DFT results

compound  system  method  remark  quadrupole coupling C_Q of ¹⁷O [MHz]
a-InGaZnO (In:Ga:Zn = 10:1:1)  O atom (bonded to 2 In and 1 Ga; 3.03 Å from the defect) at interstitial H (charge -1; as H on metal; nearest metals In at 1.9 Å, In at 2.0 Å, Ga at 2.8 Å, Ga at 3.0 Å and In at 3.1 Å)  HSE06 on r²SCAN geometries  such values missed their lab check; a learned potential made the glass; usually not the lowest form at this charge  2.63